BaMnGa (space group P4/nmm, no. 129) by DFT (LDA) => energy lowering from the most stable collinear to a non-collinear spin structure 26.0 meV per magnetic atom, frozen-geometry noncollinear (NCL) energy gain 26.0 meV per magnetic atom, energy lowering from the most stable planar or collinear to a non-coplanar spin structure 0.0 meV per magnetic atom, stabilisation energy of the lowest-energy order found (collinear or non-collinear) with respect to the candidate's own magnetic order 26.0 meV per magnetic atom, angle between moments on the nearest non-collinearly aligned neighbours 81 °, m_net per magnetic atom (spins free to rotate) 0.00 Bohr magnetons
Zr3Pt (space group Pm-3n) by DFT-PBE => shear modulus 33.7 GPa, E 93 GPa
NaOs2P2 (space group I4/mmm, no. 139) by DFT-r2SCAN => magnetization M 0.00 μ_B/atom
BaSrBiS4 (space group P-1, no. 2) by r2SCAN+rVV10 => theoretical density 4.77 g/cm3, crystal binding energy relative to isolated atoms 4.27 eV per atom
Zr5Pt3Sn (space group P63/mcm, no. 193) by DFT-PBE => enthalpy of formation -0.72 eV per atom
K2NaSbS3 (space group Cc), start: r²SCAN by GW (G₀W₀@r2SCAN) => theoretical bandgap energy 4.36 eV
Ni3Ru2Re2O12 (space group C2/m) by DFT-PBE => mean atomic volume 10.5 Å3/atom
Sr2AgO2Br (space group R-3m, no. 166) by r2SCAN+rVV10 => mean atomic volume 22.8 Å3/atom